Computed values

## BaLaBi2Se6 (space group P21/c)
r2SCAN+rVV10 results
average Bader charge of Ba: 1.47 e
average Bader charge of La: 1.85 e
average Bader charge of Bi: 1.11 e
average Bader charge of Se: -0.92 e

## NiIr4 (space group R-3m)
r2SCAN results
formation energy from the elements: 0.02 eV/atom